Simulation summary

Calculations on MoWIn2O8 (space group P-1) with DFT (PBEsol) (remark: doubtful) yield an excess enthalpy over a mechanical mixture of P21/c WInO4 and P21/c MoInO4 of -12.53 meV atom⁻¹.